Computed values

Calculations on intermetallic Zr3Cu4Ga2 (C2/m) with DFT-r2SCAN yield an interband ε2 (3 eV) of 13 and an interband ε2 (5 eV) of 11.

With DFT-r2SCAN, we obtain for Mg2RhPt (P4/mmm) an interband ε2 (0.5 eV) of 41, an interband ε2 (0.75 eV) of 41, an interband ε2 (1 eV) of 31, an interband ε2 (1.25 eV) of 23, an interband ε2 (1.5 eV) of 22 and an interband ε2 (2 eV) of 15.

With DFT-r2SCAN, we obtain for Ag2BrF2 (Immm) an interband ε2 (0.5 eV) of 0.96, an interband ε2 (0.75 eV) of 3.5, an interband ε2 (1 eV) of 7.3, an interband ε2 (1.25 eV) of 5.0, an interband ε2 (1.5 eV) of 5.9 and an interband ε2 (2 eV) of 1.6.

With DFT-r2SCAN, we obtain for Sc2AuSe (scandium gold selenide) (R-3m) an interband ε2 (3 eV) of 7.1 and an interband ε2 (5 eV) of 7.2.

Calculations on MgGaSn2 (P4/mmm) with DFT-r2SCAN yield an interband ε2 (3 eV) of 9.6 and an interband ε2 (5 eV) of 2.0.

Calculations on MgScHfS4 (Imma) with DFT-r2SCAN yield an interband ε2 (3 eV) of 0.97 and an interband ε2 (5 eV) of 3.7.

With DFT-r2SCAN, we obtain for Mg2ZrTa3N6 (magnesium zirconium tantalum nitride) (C2/m) an interband ε2 (0.5 eV) of 11, an interband ε2 (0.75 eV) of 13, an interband ε2 (1 eV) of 34, an interband ε2 (1.25 eV) of 23, an interband ε2 (1.5 eV) of 19 and an interband ε2 (2 eV) of 13.

With DFT-r2SCAN, we obtain for intermetallic Ca3Mg2In3 (Immm) an interband ε2 (0.5 eV) of 31, an interband ε2 (0.75 eV) of 62, an interband ε2 (1 eV) of 36, an interband ε2 (1.25 eV) of 28, an interband ε2 (1.5 eV) of 28 and an interband ε2 (2 eV) of 23.